Within transition-state theory with Eckart tunneling on PW6B95-D3(BJ)//ωB97X-D3(BJ), the gas-phase reaction SiH(CH3)3 + HI → SiI(CH3)3 + H2 (remark: the same calculation in ωB97M-V missed its lab check on rates) is found to have a log10 of the rate constant in cm³ molecule⁻¹ s⁻¹ (100 °C, high-pressure limit) of -29.2, a log10 of the rate constant in cm³ molecule⁻¹ s⁻¹ (200 °C, high-pressure limit) of -25.8, a log10 of the rate constant in cm³ molecule⁻¹ s⁻¹ (300 °C, high-pressure limit) of -23.5 and a log10 of the rate constant in cm³ molecule⁻¹ s⁻¹ (400 °C, high-pressure limit) of -21.8.
the gas-phase reaction RhCl(CO)2 + HCOOH → Rh(HCOO)(CO)2 + HCl was studied in transition-state theory with Eckart tunneling on PBE0-D3(BJ)//ωB97X-D3(BJ) (remark: the same calculation in ωB97M-V missed its lab check on rates; overstated, as the saddle lies below the reactants), where its log10 of the rate constant in cm³ molecule⁻¹ s⁻¹ (100 °C, high-pressure limit) equals -11.4, its log10 of the rate constant in cm³ molecule⁻¹ s⁻¹ (200 °C, high-pressure limit) equals -12.2, its log10 of the rate constant in cm³ molecule⁻¹ s⁻¹ (300 °C, high-pressure limit) equals -12.7 and its log10 of the rate constant in cm³ molecule⁻¹ s⁻¹ (400 °C, high-pressure limit) equals -13.0.
the gas-phase reaction ZrF4 + CH3OH → Zr(CH3O)F3 + HF was studied in transition-state theory with Eckart tunneling on PBE0-D3(BJ)//ωB97X-D3(BJ) (remark: the same calculation in ωB97M-V missed its lab check on rates; overstated, as the saddle lies below the reactants), where its log10 of the rate constant in cm³ molecule⁻¹ s⁻¹ (100 °C, high-pressure limit) equals -13.6, its log10 of the rate constant in cm³ molecule⁻¹ s⁻¹ (200 °C, high-pressure limit) equals -13.5, its log10 of the rate constant in cm³ molecule⁻¹ s⁻¹ (300 °C, high-pressure limit) equals -13.5 and its log10 of the rate constant in cm³ molecule⁻¹ s⁻¹ (400 °C, high-pressure limit) equals -13.5.
Within transition-state theory with Eckart tunneling on PBE0-D3(BJ)//ωB97X-D3(BJ), the gas-phase reaction MoOCl4 + Si(OH)2(OSiH3)2 → MoO(OSi(OH)(OSiH3)2)Cl3 + HCl (second reactant: a molecular model of a geminal silanol; surface modeled: silica) (remark: not checked against measurements) is found to have a log10 of the rate constant in cm³ molecule⁻¹ s⁻¹ (100 °C, high-pressure limit) of -17.4, a log10 of the rate constant in cm³ molecule⁻¹ s⁻¹ (200 °C, high-pressure limit) of -17.3, a log10 of the rate constant in cm³ molecule⁻¹ s⁻¹ (300 °C, high-pressure limit) of -17.1 and a log10 of the rate constant in cm³ molecule⁻¹ s⁻¹ (400 °C, high-pressure limit) of -17.0.
the gas-phase reaction MoH2Cp2 + SiCl(OSiH3)3 → MoH2CpCl + Si(OSiH3)3(cyclo[CHCHCHCHCH]) (second reactant: a molecular model of a chloride; surface modeled: silica) was studied in transition-state theory with Eckart tunneling on PW6B95-D3(BJ)//ωB97X-D3(BJ) (remark: not checked against measurements), where its log10 of the rate constant in cm³ molecule⁻¹ s⁻¹ (100 °C, high-pressure limit) equals -43.4, its log10 of the rate constant in cm³ molecule⁻¹ s⁻¹ (200 °C, high-pressure limit) equals -38.0, its log10 of the rate constant in cm³ molecule⁻¹ s⁻¹ (300 °C, high-pressure limit) equals -34.4 and its log10 of the rate constant in cm³ molecule⁻¹ s⁻¹ (400 °C, high-pressure limit) equals -31.8.
the gas-phase protolysis Al(CH3)3 + HN(CH3)2 → Al(N(CH3)2)(CH3)2 + CH4 was studied in transition-state theory with Eckart tunneling on ωB97M-V//ωB97X-D3(BJ) (remark: this method missed its lab check on rates), where its log10 of the rate constant in cm³ molecule⁻¹ s⁻¹ (100 °C, high-pressure limit) equals -16.3, its log10 of the rate constant in cm³ molecule⁻¹ s⁻¹ (200 °C, high-pressure limit) equals -16.0, its log10 of the rate constant in cm³ molecule⁻¹ s⁻¹ (300 °C, high-pressure limit) equals -15.7 and its log10 of the rate constant in cm³ molecule⁻¹ s⁻¹ (400 °C, high-pressure limit) equals -15.4.
the gas-phase reaction MoOCl4 + SiF(OSiH3)3 → Mo(OSi(OSiH3)3)Cl4F (second reactant: a molecular model of a fluoride; surface modeled: silica) was studied in transition-state theory with Eckart tunneling on ωB97M-V//ωB97X-D3(BJ) (remark: not checked against measurements), where its log10 of the rate constant in cm³ molecule⁻¹ s⁻¹ (100 °C, high-pressure limit) equals -34.8, its log10 of the rate constant in cm³ molecule⁻¹ s⁻¹ (200 °C, high-pressure limit) equals -30.9, its log10 of the rate constant in cm³ molecule⁻¹ s⁻¹ (300 °C, high-pressure limit) equals -28.4 and its log10 of the rate constant in cm³ molecule⁻¹ s⁻¹ (400 °C, high-pressure limit) equals -26.6.
vapor-phase CH4 addition to MoO2Br2 producing Mo(CH3O)(OH)Br2 was studied in transition-state theory with Eckart tunneling on PBE0-D3(BJ)//ωB97X-D3(BJ) (remark: not checked against measurements; needs a change of spin, so may be far slower; may be far slower at low pressure; a path in another spin may be far faster), where its log10 of the rate constant in cm³ molecule⁻¹ s⁻¹ (100 °C, singlet path, high-pressure limit) equals -58.0, its log10 of the rate constant in cm³ molecule⁻¹ s⁻¹ (200 °C, singlet path, high-pressure limit) equals -48.5, its log10 of the rate constant in cm³ molecule⁻¹ s⁻¹ (300 °C, singlet path, high-pressure limit) equals -42.3 and its log10 of the rate constant in cm³ molecule⁻¹ s⁻¹ (400 °C, singlet path, high-pressure limit) equals -38.0.
the gas-phase ligand exchange Ru(dmpd)2 + AlH3 → RuH(dmpd) + AlH2(dmpd) (dmpd: 2,4-dimethylpentadienyl) was studied in transition-state theory with Eckart tunneling on PW6B95-D3(BJ)//ωB97X-D3(BJ) (remark: not checked against measurements; in ωB97M-V at 300 °C it's limited by the products' separation, so only an upper bound; one step's saddle wasn't found in DFT), where its log10 of the rate constant in cm³ molecule⁻¹ s⁻¹ (100 °C, high-pressure limit) equals -29.4, its log10 of the rate constant in cm³ molecule⁻¹ s⁻¹ (200 °C, high-pressure limit) equals -24.4, its log10 of the rate constant in cm³ molecule⁻¹ s⁻¹ (300 °C, high-pressure limit) equals -21.1 and its log10 of the rate constant in cm³ molecule⁻¹ s⁻¹ (400 °C, high-pressure limit) equals -18.7.
Within transition-state theory with Eckart tunneling on PBE0-D3(BJ)//ωB97X-D3(BJ), the gas-phase ligand exchange GeCl4 + Al(N(CH3)2)3 → GeCl3N(CH3)2 + Al(N(CH3)2)2Cl (remark: not checked against measurements; overstated, as the saddle lies below the reactants) is found to have a log10 of the rate constant in cm³ molecule⁻¹ s⁻¹ (100 °C, high-pressure limit) of -14.8, a log10 of the rate constant in cm³ molecule⁻¹ s⁻¹ (200 °C, high-pressure limit) of -14.9, a log10 of the rate constant in cm³ molecule⁻¹ s⁻¹ (300 °C, high-pressure limit) of -14.9 and a log10 of the rate constant in cm³ molecule⁻¹ s⁻¹ (400 °C, high-pressure limit) of -14.9.
the gas-phase oxidative addition Mo(CH2CHCH2)Cp(CO) + Si2H6 → Mo(CH2CHCH2)(SiH3)2Cp(CO) was studied in transition-state theory with Eckart tunneling on r2SCAN-D4//ωB97X-D3(BJ) (remark: the same calculation in ωB97M-V missed its lab check on rates; part of the path wasn't followed, so the barrier may be higher; overstated, as the saddle lies below the reactants; may be far slower at low pressure), where its log10 of the rate constant in cm³ molecule⁻¹ s⁻¹ (100 °C, high-pressure limit) equals -15.1, its log10 of the rate constant in cm³ molecule⁻¹ s⁻¹ (200 °C, high-pressure limit) equals -15.1, its log10 of the rate constant in cm³ molecule⁻¹ s⁻¹ (300 °C, high-pressure limit) equals -15.1 and its log10 of the rate constant in cm³ molecule⁻¹ s⁻¹ (400 °C, high-pressure limit) equals -15.1.
Within transition-state theory with Eckart tunneling on ωB97M-V//ωB97X-D3(BJ), MoOCl3 + CH3 → MoOCl2 + CH3Cl (abstraction, gas phase) (remark: not checked against measurements) is found to have a log10 of the rate constant in cm³ molecule⁻¹ s⁻¹ (100 °C, high-pressure limit) of -17.7, a log10 of the rate constant in cm³ molecule⁻¹ s⁻¹ (200 °C, high-pressure limit) of -16.8, a log10 of the rate constant in cm³ molecule⁻¹ s⁻¹ (300 °C, high-pressure limit) of -16.1 and a log10 of the rate constant in cm³ molecule⁻¹ s⁻¹ (400 °C, high-pressure limit) of -15.6.
Within transition-state theory with Eckart tunneling on ωB97M-V//ωB97X-D3(BJ), the gas-phase oxidative addition Ru(C2H5)Cp(CO) + H2O → RuH(C2H5)Cp(OH)(CO) (remark: this method missed its lab check on rates; may be far slower at low pressure) is found to have a log10 of the rate constant in cm³ molecule⁻¹ s⁻¹ (100 °C, high-pressure limit) of -28.6, a log10 of the rate constant in cm³ molecule⁻¹ s⁻¹ (200 °C, high-pressure limit) of -25.4, a log10 of the rate constant in cm³ molecule⁻¹ s⁻¹ (300 °C, high-pressure limit) of -23.2 and a log10 of the rate constant in cm³ molecule⁻¹ s⁻¹ (400 °C, high-pressure limit) of -21.7.
Within transition-state theory with Eckart tunneling on CCSD(T)//ωB97X-D3(BJ), the gas-phase silylation GeCl4 + SiH4 → GeCl3SiH3 + HCl (remark: not checked against measurements; its basis overbinds saddles with such heavy atoms, so the barrier is probably too low) is found to have a log10 of the rate constant in cm³ molecule⁻¹ s⁻¹ (100 °C, high-pressure limit) of -47.3, a log10 of the rate constant in cm³ molecule⁻¹ s⁻¹ (200 °C, high-pressure limit) of -39.9, a log10 of the rate constant in cm³ molecule⁻¹ s⁻¹ (300 °C, high-pressure limit) of -35.1 and a log10 of the rate constant in cm³ molecule⁻¹ s⁻¹ (400 °C, high-pressure limit) of -31.6.
Within transition-state theory with Eckart tunneling on PW6B95-D3(BJ)//ωB97X-D3(BJ), the gas-phase abstraction Ir(EtCp)(chd) + OH → Ir(cyclo[C(CHCH3)CHCHCHCH])(chd) + H2O (chd: 1,3-cyclohexadiene) (remark: not checked against measurements; overstated, as the saddle lies below the reactants) is found to have a log10 of the rate constant in cm³ molecule⁻¹ s⁻¹ (100 °C, high-pressure limit) of -10.4, a log10 of the rate constant in cm³ molecule⁻¹ s⁻¹ (200 °C, high-pressure limit) of -11.0, a log10 of the rate constant in cm³ molecule⁻¹ s⁻¹ (300 °C, high-pressure limit) of -11.3 and a log10 of the rate constant in cm³ molecule⁻¹ s⁻¹ (400 °C, high-pressure limit) of -11.6.
the gas-phase ligand exchange Ir(hfac)(CO)2 + AlH3 → IrH(CO)2 + AlH2(hfac) (hfac: hexafluoroacetylacetonate) was studied in transition-state theory with Eckart tunneling on ωB97M-V//ωB97X-D3(BJ) (remark: not checked against measurements; overstated, as the saddle lies below the reactants; the pair may be trapped as a complex), where its log10 of the rate constant in cm³ molecule⁻¹ s⁻¹ (100 °C, high-pressure limit) equals -10.4, its log10 of the rate constant in cm³ molecule⁻¹ s⁻¹ (200 °C, high-pressure limit) equals -11.0, its log10 of the rate constant in cm³ molecule⁻¹ s⁻¹ (300 °C, high-pressure limit) equals -11.4 and its log10 of the rate constant in cm³ molecule⁻¹ s⁻¹ (400 °C, high-pressure limit) equals -11.6.
Within transition-state theory with Eckart tunneling on PW6B95-D3(BJ)//ωB97X-D3(BJ), the ligand redistribution Ta(CH3)3Cl2(g) + AlH3(g) → TaH(CH3)2Cl2(g) + AlH2(CH3)(g) (remark: not checked against measurements; one step's saddle wasn't found in DFT; overstated, as the saddle lies below the reactants) is found to have a log10 of the rate constant in cm³ molecule⁻¹ s⁻¹ (100 °C, high-pressure limit) of -9.4, a log10 of the rate constant in cm³ molecule⁻¹ s⁻¹ (200 °C, high-pressure limit) of -9.4, a log10 of the rate constant in cm³ molecule⁻¹ s⁻¹ (300 °C, high-pressure limit) of -9.6 and a log10 of the rate constant in cm³ molecule⁻¹ s⁻¹ (400 °C, high-pressure limit) of -10.0.
Within transition-state theory with Eckart tunneling on CCSD(T)//ωB97X-D3(BJ) (ωB97X-V for some structures), the gas-phase silylation MoOCl4 + SiH4 → MoO(SiH3)Cl3 + HCl (remark: not checked against measurements; its basis overbinds saddles with such heavy atoms, so the barrier is probably too low) is found to have a log10 of the rate constant in cm³ molecule⁻¹ s⁻¹ (100 °C, high-pressure limit) of -29.1, a log10 of the rate constant in cm³ molecule⁻¹ s⁻¹ (200 °C, high-pressure limit) of -25.7, a log10 of the rate constant in cm³ molecule⁻¹ s⁻¹ (300 °C, high-pressure limit) of -23.4 and a log10 of the rate constant in cm³ molecule⁻¹ s⁻¹ (400 °C, high-pressure limit) of -21.7.
the gas-phase ligand exchange MoH2Cp2 + AlH3 → MoH3Cp + AlH2Cp was studied in transition-state theory with Eckart tunneling on ωB97M-V//ωB97X-D3(BJ) (remark: not checked against measurements; in ωB97M-V at 300 °C it's limited by the products' separation, so only an upper bound; needs a change of spin, so may be far slower), where its log10 of the rate constant in cm³ molecule⁻¹ s⁻¹ (100 °C, triplet path, high-pressure limit) equals -37.9, its log10 of the rate constant in cm³ molecule⁻¹ s⁻¹ (200 °C, triplet path, high-pressure limit) equals -30.9, its log10 of the rate constant in cm³ molecule⁻¹ s⁻¹ (300 °C, triplet path, high-pressure limit) equals -26.3 and its log10 of the rate constant in cm³ molecule⁻¹ s⁻¹ (400 °C, triplet path, high-pressure limit) equals -23.0.
Within transition-state theory with Eckart tunneling on ωB97M-V//ωB97X-D3(BJ), the gas-phase reaction HfCl4 + Si(OSiH3)3 → HfCl3 + SiCl(OSiH3)3 (second reactant: a molecular model of an E′ centre, which is a threefold Si with an unpaired electron; surface modeled: silica) (remark: not checked against measurements; another of the model's groups binds in the highest saddle, which may lie too low; overstated, as the saddle lies below the reactants; strong spin-orbit coupling is left out) is found to have a log10 of the rate constant in cm³ molecule⁻¹ s⁻¹ (100 °C, high-pressure limit) of -14.0, a log10 of the rate constant in cm³ molecule⁻¹ s⁻¹ (200 °C, high-pressure limit) of -14.5, a log10 of the rate constant in cm³ molecule⁻¹ s⁻¹ (300 °C, high-pressure limit) of -14.7 and a log10 of the rate constant in cm³ molecule⁻¹ s⁻¹ (400 °C, high-pressure limit) of -14.9.
Within transition-state theory with Eckart tunneling on CCSD(T)//ωB97X-D3(BJ), the ligand redistribution HfI4(g) + SiH2Cl2(g) → HfClI3(g) + SiH2ClI(g) (remark: not checked against measurements; its basis overbinds saddles with such heavy atoms, so the barrier is probably too low) is found to have a log10 of the rate constant in cm³ molecule⁻¹ s⁻¹ (100 °C, high-pressure limit) of -26.5, a log10 of the rate constant in cm³ molecule⁻¹ s⁻¹ (200 °C, high-pressure limit) of -23.9, a log10 of the rate constant in cm³ molecule⁻¹ s⁻¹ (300 °C, high-pressure limit) of -22.3 and a log10 of the rate constant in cm³ molecule⁻¹ s⁻¹ (400 °C, high-pressure limit) of -21.1.
Within transition-state theory with Eckart tunneling on PBE0-D3(BJ)//ωB97X-D3(BJ), the gas-phase ligand exchange Ir(MeCp)(chd) + Al(CH3)3 → Ir(CH3)(chd) + Al(MeCp)(CH3)2 (chd: 1,3-cyclohexadiene) (remark: not checked against measurements; in ωB97M-V at 300 °C it's limited by the products' separation, so only an upper bound) is found to have a log10 of the rate constant in cm³ molecule⁻¹ s⁻¹ (100 °C, high-pressure limit) of -33.2, a log10 of the rate constant in cm³ molecule⁻¹ s⁻¹ (200 °C, high-pressure limit) of -28.0, a log10 of the rate constant in cm³ molecule⁻¹ s⁻¹ (300 °C, high-pressure limit) of -24.6 and a log10 of the rate constant in cm³ molecule⁻¹ s⁻¹ (400 °C, high-pressure limit) of -22.7.
the vapor-phase abstraction reaction of MoF5 with hydrogen atoms producing MoF4 and HF was studied in transition-state theory with Eckart tunneling on PBE0-D3(BJ)//ωB97X-D3(BJ) (remark: not checked against measurements), where its log10 of the rate constant in cm³ molecule⁻¹ s⁻¹ (100 °C, high-pressure limit) equals -15.6, its log10 of the rate constant in cm³ molecule⁻¹ s⁻¹ (200 °C, high-pressure limit) equals -14.6, its log10 of the rate constant in cm³ molecule⁻¹ s⁻¹ (300 °C, high-pressure limit) equals -14.0 and its log10 of the rate constant in cm³ molecule⁻¹ s⁻¹ (400 °C, high-pressure limit) equals -13.5.
Within transition-state theory with Eckart tunneling on ωB97M-V//ωB97X-D3(BJ), the silylation channel of the gas-phase ZrF4 + SiH4 reaction leading to Zr(SiH3)F3 + HF (remark: not checked against measurements) is found to have a log10 of the rate constant in cm³ molecule⁻¹ s⁻¹ (100 °C, high-pressure limit) of -41.2, a log10 of the rate constant in cm³ molecule⁻¹ s⁻¹ (200 °C, high-pressure limit) of -35.0, a log10 of the rate constant in cm³ molecule⁻¹ s⁻¹ (300 °C, high-pressure limit) of -30.9 and a log10 of the rate constant in cm³ molecule⁻¹ s⁻¹ (400 °C, high-pressure limit) of -28.0.
Within transition-state theory with Eckart tunneling on PBE0-D3(BJ)//ωB97X-D3(BJ), the gas-phase abstraction Rh(Me-amd)(CO)2 + H → Rh(CH3NC(CH2)NCH3)(CO)2 + H2 (Me-amd: N,N'-dimethylacetamidinate) (remark: not checked against measurements) is found to have a log10 of the rate constant in cm³ molecule⁻¹ s⁻¹ (100 °C, high-pressure limit) of -13.9, a log10 of the rate constant in cm³ molecule⁻¹ s⁻¹ (200 °C, high-pressure limit) of -13.4, a log10 of the rate constant in cm³ molecule⁻¹ s⁻¹ (300 °C, high-pressure limit) of -13.0 and a log10 of the rate constant in cm³ molecule⁻¹ s⁻¹ (400 °C, high-pressure limit) of -12.7.
the gas-phase silylation GeH4 + Si2H6 → GeH3SiH3 + SiH4 was studied in transition-state theory with Eckart tunneling on PBE0-D3(BJ)//ωB97X-D3(BJ) (remark: not checked against measurements), where its log10 of the rate constant in cm³ molecule⁻¹ s⁻¹ (100 °C, high-pressure limit) equals -51.2, its log10 of the rate constant in cm³ molecule⁻¹ s⁻¹ (200 °C, high-pressure limit) equals -43.0, its log10 of the rate constant in cm³ molecule⁻¹ s⁻¹ (300 °C, high-pressure limit) equals -37.5 and its log10 of the rate constant in cm³ molecule⁻¹ s⁻¹ (400 °C, high-pressure limit) equals -33.7.
the gas-phase ligand exchange TiF4 + Zn(C2H5)2 → Ti(C2H5)F3 + Zn(C2H5)F was studied in transition-state theory with Eckart tunneling on ωB97M-V//ωB97X-D3(BJ) (remark: not checked against measurements), where its log10 of the rate constant in cm³ molecule⁻¹ s⁻¹ (100 °C, high-pressure limit) equals -17.9, its log10 of the rate constant in cm³ molecule⁻¹ s⁻¹ (200 °C, high-pressure limit) equals -17.2, its log10 of the rate constant in cm³ molecule⁻¹ s⁻¹ (300 °C, high-pressure limit) equals -16.8 and its log10 of the rate constant in cm³ molecule⁻¹ s⁻¹ (400 °C, high-pressure limit) equals -16.5.
Within transition-state theory with Eckart tunneling on r2SCAN-D4//ωB97X-D3(BJ), the gas-phase ligand exchange SiF4 + Zn(C2H5)2 → SiF3CH2CH3 + Zn(C2H5)F (remark: not checked against measurements) is found to have a log10 of the rate constant in cm³ molecule⁻¹ s⁻¹ (100 °C, high-pressure limit) of -25.1, a log10 of the rate constant in cm³ molecule⁻¹ s⁻¹ (200 °C, high-pressure limit) of -22.9, a log10 of the rate constant in cm³ molecule⁻¹ s⁻¹ (300 °C, high-pressure limit) of -21.5 and a log10 of the rate constant in cm³ molecule⁻¹ s⁻¹ (400 °C, high-pressure limit) of -20.4.
the vapor-phase conversion of RhCl(CO) into RhHCl2(CO) via HCl oxidative addition was studied in transition-state theory with Eckart tunneling on PBE0-D3(BJ)//ωB97X-D3(BJ) (remark: the same calculation in ωB97M-V missed its lab check on rates; needs a change of spin, so may be far slower; may be far slower at low pressure; a path in another spin may be far faster), where its log10 of the rate constant in cm³ molecule⁻¹ s⁻¹ (100 °C, triplet path, high-pressure limit) equals -16.9, its log10 of the rate constant in cm³ molecule⁻¹ s⁻¹ (200 °C, triplet path, high-pressure limit) equals -15.8, its log10 of the rate constant in cm³ molecule⁻¹ s⁻¹ (300 °C, triplet path, high-pressure limit) equals -15.0 and its log10 of the rate constant in cm³ molecule⁻¹ s⁻¹ (400 °C, triplet path, high-pressure limit) equals -14.4.
the gas-phase oxidative addition Ru(C6H6) + H2O → RuH(C6H6)(OH) was studied in transition-state theory with Eckart tunneling on ωB97M-V//ωB97X-D3(BJ) (ωB97X-V for some structures) (remark: this method missed its lab check on rates; needs a change of spin, so may be far slower; may be far slower at low pressure), where its log10 of the rate constant in cm³ molecule⁻¹ s⁻¹ (100 °C, singlet path, high-pressure limit) equals -17.6, its log10 of the rate constant in cm³ molecule⁻¹ s⁻¹ (200 °C, singlet path, high-pressure limit) equals -16.7, its log10 of the rate constant in cm³ molecule⁻¹ s⁻¹ (300 °C, singlet path, high-pressure limit) equals -16.1 and its log10 of the rate constant in cm³ molecule⁻¹ s⁻¹ (400 °C, singlet path, high-pressure limit) equals -15.6.
Within transition-state theory with Eckart tunneling on PBE0-D3(BJ)//ωB97X-D3(BJ), the gas-phase silylation CrO2Cl2 + SiH4 → CrO2(SiH3)Cl + HCl (remark: not checked against measurements; a lower saddle may exist) is found to have a log10 of the rate constant in cm³ molecule⁻¹ s⁻¹ (100 °C, high-pressure limit) of -33.5, a log10 of the rate constant in cm³ molecule⁻¹ s⁻¹ (200 °C, high-pressure limit) of -29.1, a log10 of the rate constant in cm³ molecule⁻¹ s⁻¹ (300 °C, high-pressure limit) of -26.3 and a log10 of the rate constant in cm³ molecule⁻¹ s⁻¹ (400 °C, high-pressure limit) of -24.2.
Within transition-state theory with Eckart tunneling on PBE0-D3(BJ)//ωB97X-D3(BJ), the gas-phase addition MoOCl4 + H2 → MoH(OH)Cl4 (remark: not checked against measurements; may be far slower at low pressure) is found to have a log10 of the rate constant in cm³ molecule⁻¹ s⁻¹ (100 °C, high-pressure limit) of -39.1, a log10 of the rate constant in cm³ molecule⁻¹ s⁻¹ (200 °C, high-pressure limit) of -33.8, a log10 of the rate constant in cm³ molecule⁻¹ s⁻¹ (300 °C, high-pressure limit) of -30.1 and a log10 of the rate constant in cm³ molecule⁻¹ s⁻¹ (400 °C, high-pressure limit) of -27.4.